DFT results

## the gas-phase dissociative electron attachment e⁻ + Si(OH)(OMe)2 → Si(OH)(OMe) + OCH3⁻
CCSD(T)//ωB97X-D3(BJ) results
remark: not checked against measurements
0 K thermochemical threshold energy: 1.31 eV

## gas-phase dissociative electron attachment e⁻ + GeMeEt → GeEt + CH3⁻
r2SCAN-D4//ωB97X-D3(BJ) results
remark: not checked against measurements
0 K thermochemical threshold energy: 2.66 eV

## dissociative electron ionisation of an isolated TaCl₃(OH) molecule into TaCl₃⁺, neutral OH and 2 outgoing electrons
ωB97M-V//ωB97X-D3(BJ) results
remark: not checked against measurements
0 K thermochemical threshold energy: 12.50 eV

## the gas-phase ion-pair formation e⁻ + MoO2 → MoO⁺ + O⁻ + e⁻
ωB97M-V//ωB97X-D3(BJ) results
remark: not checked against measurements; a ground state's spin is unsure
0 K thermochemical threshold energy: 12.32 eV

## dissociative electron ionisation of an isolated GaCl₂(NC₄H₈) molecule into GaCl₂⁺, neutral NC₄H₈ and 2 outgoing electrons, ligand: pyrrolidino
ωB97M-V//ωB97X-D3(BJ) results
remark: not checked against measurements
0 K thermochemical threshold energy: 11.20 eV

## gas-phase dissociative ionization e⁻ + GaH2(NEtMe) → GaH(NEtMe)⁺ + H + 2 e⁻
PBE0-D3(BJ)//ωB97X-D3(BJ) results
remark: not checked against measurements
0 K thermochemical threshold energy: 9.62 eV

## gas-phase ion-pair formation e⁻ + TaPhF4 → TaPhF3⁺ + F⁻ + e⁻
PBE0-D3(BJ)//ωB97X-D3(BJ) results
remark: not checked against measurements
0 K thermochemical threshold energy: 9.26 eV

## the gas-phase ion-pair formation e⁻ + Ru(dmbd)(CO)2 → Ru(dmbd)(CO)⁻ + CO⁺ + e⁻, dmbd: 2,3-dimethylbutadiene
ωB97M-V//ωB97X-D3(BJ) results
remark: not checked against measurements
0 K thermochemical threshold energy: 15.27 eV